Relaxed structures from a DFT study of cyclo[C(CF3)CHC(CF3)OSiO] adsorbed on Ir(111)

They can include metastable forms and reference structures, such as a clean host or a free molecule. Learned potentials proposed many of the starting structures, and made any amorphous part.

A slab (C5F6HIr150O2Si), relaxed in rev-vdW-DF2 with the first 100 atoms held:
165
Lattice="13.643 0 0 -6.8215 11.8152 0 0 0 30" pbc="T T F"
Ir 1.364 0.788 6
Ir 4.093 0.788 6
Ir 6.821 0.788 6
Ir 9.55 0.788 6
Ir 12.279 0.788 6
Ir 0 3.151 6
Ir 2.729 3.151 6
Ir 5.457 3.151 6
Ir 8.186 3.151 6
Ir 10.914 3.151 6
Ir -1.364 5.514 6
Ir 1.364 5.514 6
Ir 4.093 5.514 6
Ir 6.822 5.514 6
Ir 9.55 5.514 6
Ir -2.729 7.877 6
Ir 0 7.877 6
Ir 2.729 7.877 6
Ir 5.457 7.877 6
Ir 8.186 7.877 6
Ir -4.093 10.24 6
Ir -1.364 10.24 6
Ir 1.364 10.24 6
Ir 4.093 10.24 6
Ir 6.822 10.24 6
Ir 0 0 8.228
Ir 2.729 0 8.228
Ir 5.457 0 8.228
Ir 8.186 0 8.228
Ir 10.914 0 8.228
Ir -1.364 2.363 8.228
Ir 1.364 2.363 8.228
Ir 4.093 2.363 8.228
Ir 6.822 2.363 8.228
Ir 9.55 2.363 8.228
Ir -2.729 4.726 8.228
Ir 0 4.726 8.228
Ir 2.729 4.726 8.228
Ir 5.457 4.726 8.228
Ir 8.186 4.726 8.228
Ir -4.093 7.089 8.228
Ir -1.364 7.089 8.228
Ir 1.364 7.089 8.228
Ir 4.093 7.089 8.228
Ir 6.821 7.089 8.228
Ir -5.457 9.452 8.228
Ir -2.729 9.452 8.228
Ir 0 9.452 8.228
Ir 2.729 9.452 8.228
Ir 5.457 9.452 8.228
Ir 0 1.575 10.456
Ir 2.729 1.575 10.456
Ir 5.457 1.575 10.456
Ir 8.186 1.575 10.456
Ir 10.914 1.575 10.456
Ir -1.364 3.938 10.456
Ir 1.364 3.938 10.456
Ir 4.093 3.938 10.456
Ir 6.822 3.938 10.456
Ir 9.55 3.938 10.456
Ir -2.729 6.301 10.456
Ir 0 6.301 10.456
Ir 2.729 6.301 10.456
Ir 5.457 6.301 10.456
Ir 8.186 6.301 10.456
Ir -4.093 8.665 10.456
Ir -1.364 8.665 10.456
Ir 1.364 8.665 10.456
Ir 4.093 8.665 10.456
Ir 6.821 8.665 10.456
Ir -5.457 11.027 10.456
Ir -2.729 11.027 10.456
Ir 0 11.027 10.456
Ir 2.729 11.027 10.456
Ir 5.457 11.027 10.456
Ir 1.364 0.788 12.684
Ir 4.093 0.788 12.684
Ir 6.821 0.788 12.684
Ir 9.55 0.788 12.684
Ir 12.279 0.788 12.684
Ir 0 3.151 12.684
Ir 2.729 3.151 12.684
Ir 5.457 3.151 12.684
Ir 8.186 3.151 12.684
Ir 10.914 3.151 12.684
Ir -1.364 5.514 12.684
Ir 1.364 5.514 12.684
Ir 4.093 5.514 12.684
Ir 6.822 5.514 12.684
Ir 9.55 5.514 12.684
Ir -2.729 7.877 12.684
Ir 0 7.877 12.684
Ir 2.729 7.877 12.684
Ir 5.457 7.877 12.684
Ir 8.186 7.877 12.684
Ir -4.093 10.24 12.684
Ir -1.364 10.24 12.684
Ir 1.364 10.24 12.684
Ir 4.093 10.24 12.684
Ir 6.822 10.24 12.684
Ir -0.001 0.006 14.905
Ir 2.726 0 14.893
Ir 10.918 0.001 14.908
Ir -1.36 2.374 14.911
Ir 1.361 2.386 14.94
Ir 4.095 2.363 14.905
Ir 6.827 2.36 14.898
Ir 9.557 2.363 14.904
Ir -2.714 4.72 14.915
Ir 0 4.732 14.907
Ir 2.729 4.735 14.913
Ir 5.459 4.728 14.898
Ir 8.194 4.724 14.903
Ir -4.089 7.084 14.905
Ir -1.382 7.088 14.875
Ir 1.394 7.081 14.903
Ir 4.08 7.079 14.924
Ir 6.818 7.086 14.904
Ir 0.004 9.444 14.902
Ir 2.731 9.445 14.907
Ir 5.455 9.447 14.906
Ir 8.183 9.45 14.898
Ir -2.728 9.452 14.899
Ir -1.362 11.811 14.896
Ir 1.37 11.811 14.9
Ir -0.005 1.541 17.089
Ir 2.735 1.546 17.079
Ir 5.466 1.561 17.081
Ir 8.183 1.569 17.085
Ir 10.912 1.568 17.095
Ir 1.412 3.896 17.108
Ir 4.131 3.927 17.065
Ir 6.835 3.933 17.081
Ir 9.544 3.934 17.089
Ir -2.755 6.316 17.085
Ir 5.465 6.303 17.083
Ir 8.176 6.301 17.087
Ir -0.017 6.396 17.055
Ir -4.097 8.669 17.085
Ir -1.379 8.674 17.077
Ir 1.369 8.677 17.091
Ir 4.088 8.665 17.095
Ir 6.823 8.661 17.085
Ir -5.457 11.019 17.084
Ir -2.729 11.03 17.084
Ir 0.001 11.029 17.083
Ir 2.731 11.03 17.09
Ir 5.451 11.013 17.092
Ir -1.395 3.902 17.229
Ir 2.72 6.275 17.289
Si -0.312 5.043 18.933
O 1.353 4.576 19.259
C 2.246 5.747 19.334
F 3.997 4.111 19.746
C 1.599 6.88 20.062
C 3.43 5.264 20.203
F 4.398 6.203 20.273
H 2.236 7.741 20.267
O -0.597 5.899 20.352
C 0.342 6.878 20.553
F -1.265 8.608 20.59
C -0.242 8.057 21.297
F 3.023 4.999 21.464
F 0.677 9.023 21.509
F -0.742 7.68 22.494

A slab (C5F6HIr150O2Si), relaxed in rev-vdW-DF2 with the first 100 atoms held:
165
Lattice="13.643 0 0 -6.8215 11.8152 0 0 0 30" pbc="T T F"
Ir 1.364 0.788 6
Ir 4.093 0.788 6
Ir 6.821 0.788 6
Ir 9.55 0.788 6
Ir 12.279 0.788 6
Ir 0 3.151 6
Ir 2.729 3.151 6
Ir 5.457 3.151 6
Ir 8.186 3.151 6
Ir 10.914 3.151 6
Ir -1.364 5.514 6
Ir 1.364 5.514 6
Ir 4.093 5.514 6
Ir 6.822 5.514 6
Ir 9.55 5.514 6
Ir -2.729 7.877 6
Ir 0 7.877 6
Ir 2.729 7.877 6
Ir 5.457 7.877 6
Ir 8.186 7.877 6
Ir -4.093 10.24 6
Ir -1.364 10.24 6
Ir 1.364 10.24 6
Ir 4.093 10.24 6
Ir 6.822 10.24 6
Ir 0 0 8.228
Ir 2.729 0 8.228
Ir 5.457 0 8.228
Ir 8.186 0 8.228
Ir 10.914 0 8.228
Ir -1.364 2.363 8.228
Ir 1.364 2.363 8.228
Ir 4.093 2.363 8.228
Ir 6.822 2.363 8.228
Ir 9.55 2.363 8.228
Ir -2.729 4.726 8.228
Ir 0 4.726 8.228
Ir 2.729 4.726 8.228
Ir 5.457 4.726 8.228
Ir 8.186 4.726 8.228
Ir -4.093 7.089 8.228
Ir -1.364 7.089 8.228
Ir 1.364 7.089 8.228
Ir 4.093 7.089 8.228
Ir 6.821 7.089 8.228
Ir -5.457 9.452 8.228
Ir -2.729 9.452 8.228
Ir 0 9.452 8.228
Ir 2.729 9.452 8.228
Ir 5.457 9.452 8.228
Ir 0 1.575 10.456
Ir 2.729 1.575 10.456
Ir 5.457 1.575 10.456
Ir 8.186 1.575 10.456
Ir 10.914 1.575 10.456
Ir -1.364 3.938 10.456
Ir 1.364 3.938 10.456
Ir 4.093 3.938 10.456
Ir 6.822 3.938 10.456
Ir 9.55 3.938 10.456
Ir -2.729 6.301 10.456
Ir 0 6.301 10.456
Ir 2.729 6.301 10.456
Ir 5.457 6.301 10.456
Ir 8.186 6.301 10.456
Ir -4.093 8.665 10.456
Ir -1.364 8.665 10.456
Ir 1.364 8.665 10.456
Ir 4.093 8.665 10.456
Ir 6.821 8.665 10.456
Ir -5.457 11.027 10.456
Ir -2.729 11.027 10.456
Ir 0 11.027 10.456
Ir 2.729 11.027 10.456
Ir 5.457 11.027 10.456
Ir 1.364 0.788 12.684
Ir 4.093 0.788 12.684
Ir 6.821 0.788 12.684
Ir 9.55 0.788 12.684
Ir 12.279 0.788 12.684
Ir 0 3.151 12.684
Ir 2.729 3.151 12.684
Ir 5.457 3.151 12.684
Ir 8.186 3.151 12.684
Ir 10.914 3.151 12.684
Ir -1.364 5.514 12.684
Ir 1.364 5.514 12.684
Ir 4.093 5.514 12.684
Ir 6.822 5.514 12.684
Ir 9.55 5.514 12.684
Ir -2.729 7.877 12.684
Ir 0 7.877 12.684
Ir 2.729 7.877 12.684
Ir 5.457 7.877 12.684
Ir 8.186 7.877 12.684
Ir -4.093 10.24 12.684
Ir -1.364 10.24 12.684
Ir 1.364 10.24 12.684
Ir 4.093 10.24 12.684
Ir 6.822 10.24 12.684
Ir -0.001 0.005 14.89
Ir 5.457 0.002 14.897
Ir -1.36 2.36 14.906
Ir 1.369 2.353 14.908
Ir 4.092 2.352 14.909
Ir 6.821 2.36 14.908
Ir 9.553 2.36 14.901
Ir -2.727 4.725 14.902
Ir 0.002 4.723 14.901
Ir 2.732 4.722 14.901
Ir 5.46 4.723 14.902
Ir 8.188 4.725 14.901
Ir -4.091 7.097 14.909
Ir -1.363 7.091 14.908
Ir 1.366 7.087 14.902
Ir 4.096 7.087 14.903
Ir 6.824 7.09 14.906
Ir -5.45 9.46 14.911
Ir -2.731 9.462 14.914
Ir -0.001 9.452 14.902
Ir 2.731 9.451 14.901
Ir 5.463 9.453 14.902
Ir -4.091 11.807 14.917
Ir 1.364 11.814 14.907
Ir 4.096 11.813 14.907
Ir -0.009 1.578 17.082
Ir 2.729 1.613 17.102
Ir 5.473 1.582 17.086
Ir 8.194 1.576 17.088
Ir 10.91 1.577 17.088
Ir -1.366 3.939 17.087
Ir 1.363 3.937 17.087
Ir 4.097 3.939 17.09
Ir 6.824 3.941 17.088
Ir 9.553 3.934 17.087
Ir -2.725 6.294 17.088
Ir 0.005 6.296 17.088
Ir 2.729 6.3 17.085
Ir 5.456 6.295 17.088
Ir 8.184 6.295 17.089
Ir -4.093 8.628 17.093
Ir -1.35 8.648 17.09
Ir 6.805 8.648 17.092
Ir 1.372 8.66 17.085
Ir 4.089 8.661 17.086
Ir 0.011 11.026 17.086
Ir 2.73 11.025 17.09
Ir 5.453 11.026 17.087
Ir -5.524 11.011 17.166
Ir -2.656 11.016 17.188
Si -4.084 11.059 18.97
O 2.604 0.535 20.141
O -4.21 9.769 20.146
F 0.707 2.518 20.829
F 7.575 7.763 20.857
C 1.776 0.443 21.159
C -5.032 9.857 21.168
C 1.392 1.795 21.741
C -5.526 11.058 21.666
C 8.247 8.506 21.763
F 2.494 2.494 22.086
F -4.284 7.828 22.116
H -6.216 11.057 22.505
F 0.617 1.652 22.837
F 7.468 8.647 22.856

A slab (C5F6HIr150O2Si), relaxed in rev-vdW-DF2 with the first 100 atoms held:
165
Lattice="13.643 0 0 -6.8215 11.8152 0 0 0 30" pbc="T T F"
Ir 1.364 0.788 6
Ir 4.093 0.788 6
Ir 6.821 0.788 6
Ir 9.55 0.788 6
Ir 12.279 0.788 6
Ir 0 3.151 6
Ir 2.729 3.151 6
Ir 5.457 3.151 6
Ir 8.186 3.151 6
Ir 10.914 3.151 6
Ir -1.364 5.514 6
Ir 1.364 5.514 6
Ir 4.093 5.514 6
Ir 6.822 5.514 6
Ir 9.55 5.514 6
Ir -2.729 7.877 6
Ir 0 7.877 6
Ir 2.729 7.877 6
Ir 5.457 7.877 6
Ir 8.186 7.877 6
Ir -4.093 10.24 6
Ir -1.364 10.24 6
Ir 1.364 10.24 6
Ir 4.093 10.24 6
Ir 6.822 10.24 6
Ir 0 0 8.228
Ir 2.729 0 8.228
Ir 5.457 0 8.228
Ir 8.186 0 8.228
Ir 10.914 0 8.228
Ir -1.364 2.363 8.228
Ir 1.364 2.363 8.228
Ir 4.093 2.363 8.228
Ir 6.822 2.363 8.228
Ir 9.55 2.363 8.228
Ir -2.729 4.726 8.228
Ir 0 4.726 8.228
Ir 2.729 4.726 8.228
Ir 5.457 4.726 8.228
Ir 8.186 4.726 8.228
Ir -4.093 7.089 8.228
Ir -1.364 7.089 8.228
Ir 1.364 7.089 8.228
Ir 4.093 7.089 8.228
Ir 6.821 7.089 8.228
Ir -5.457 9.452 8.228
Ir -2.729 9.452 8.228
Ir 0 9.452 8.228
Ir 2.729 9.452 8.228
Ir 5.457 9.452 8.228
Ir 0 1.575 10.456
Ir 2.729 1.575 10.456
Ir 5.457 1.575 10.456
Ir 8.186 1.575 10.456
Ir 10.914 1.575 10.456
Ir -1.364 3.938 10.456
Ir 1.364 3.938 10.456
Ir 4.093 3.938 10.456
Ir 6.822 3.938 10.456
Ir 9.55 3.938 10.456
Ir -2.729 6.301 10.456
Ir 0 6.301 10.456
Ir 2.729 6.301 10.456
Ir 5.457 6.301 10.456
Ir 8.186 6.301 10.456
Ir -4.093 8.665 10.456
Ir -1.364 8.665 10.456
Ir 1.364 8.665 10.456
Ir 4.093 8.665 10.456
Ir 6.821 8.665 10.456
Ir -5.457 11.027 10.456
Ir -2.729 11.027 10.456
Ir 0 11.027 10.456
Ir 2.729 11.027 10.456
Ir 5.457 11.027 10.456
Ir 1.364 0.788 12.684
Ir 4.093 0.788 12.684
Ir 6.821 0.788 12.684
Ir 9.55 0.788 12.684
Ir 12.279 0.788 12.684
Ir 0 3.151 12.684
Ir 2.729 3.151 12.684
Ir 5.457 3.151 12.684
Ir 8.186 3.151 12.684
Ir 10.914 3.151 12.684
Ir -1.364 5.514 12.684
Ir 1.364 5.514 12.684
Ir 4.093 5.514 12.684
Ir 6.822 5.514 12.684
Ir 9.55 5.514 12.684
Ir -2.729 7.877 12.684
Ir 0 7.877 12.684
Ir 2.729 7.877 12.684
Ir 5.457 7.877 12.684
Ir 8.186 7.877 12.684
Ir -4.093 10.24 12.684
Ir -1.364 10.24 12.684
Ir 1.364 10.24 12.684
Ir 4.093 10.24 12.684
Ir 6.822 10.24 12.684
Ir 0.004 0.005 14.903
Ir 2.733 0.015 14.907
Ir 5.459 0.001 14.913
Ir -1.36 2.361 14.898
Ir 1.37 2.388 14.931
Ir 4.089 2.384 14.919
Ir 6.816 2.361 14.9
Ir 9.549 2.359 14.896
Ir -2.726 4.726 14.899
Ir 0.017 4.713 14.928
Ir 2.721 4.711 14.902
Ir 5.447 4.718 14.915
Ir 8.182 4.726 14.9
Ir -4.087 7.09 14.894
Ir -1.364 7.103 14.869
Ir 1.366 7.077 14.918
Ir 4.102 7.101 14.876
Ir 6.83 7.093 14.888
Ir 0.019 9.436 14.923
Ir 2.709 9.434 14.93
Ir -5.448 9.458 14.891
Ir -2.719 9.455 14.905
Ir 5.459 9.456 14.893
Ir 1.362 11.808 14.905
Ir 4.09 11.81 14.904
Ir 2.842 6.303 17.015
Ir -0.022 1.555 17.086
Ir 2.735 1.556 17.081
Ir 5.465 1.575 17.089
Ir 8.184 1.575 17.086
Ir 10.896 1.557 17.084
Ir -1.419 3.916 17.079
Ir 6.826 3.929 17.082
Ir 9.532 3.934 17.081
Ir -2.732 6.306 17.073
Ir -0.081 6.27 17.077
Ir 5.522 6.333 17.053
Ir 8.203 6.306 17.079
Ir -4.091 8.666 17.082
Ir -1.384 8.67 17.08
Ir 4.138 8.694 17.071
Ir 6.839 8.676 17.08
Ir -5.451 11.024 17.085
Ir -2.735 11.031 17.088
Ir 0.006 11.023 17.097
Ir 2.723 11.024 17.096
Ir 5.464 11.031 17.085
Ir 4.101 3.984 17.255
Ir 1.367 8.65 17.277
Ir 1.265 3.883 17.423
Si 1.372 6.775 18.895
O 3.079 6.077 19.119
C 3.441 4.66 19.195
C 2.244 3.793 19.345
C 0.93 4.319 19.602
H 2.454 2.774 19.685
O 0.704 5.636 19.973
F 0.125 2.123 20.131
F -1.339 3.755 20.119
F 5.525 5.321 20.181
C 4.44 4.539 20.349
C -0.052 3.443 20.382
F 4.852 3.26 20.495
F 3.85 4.912 21.517
F 0.147 3.627 21.707
